DFT results

The neutral point defect Vac_Na (site 1 of 2) in CdNa2O4Pb (P2/m) (32-atom cell) was studied in r²SCAN, where its cell spin magnetic moment equals 1 μ_B and its largest atomic spin magnetic moment equals 0.145 μ_B.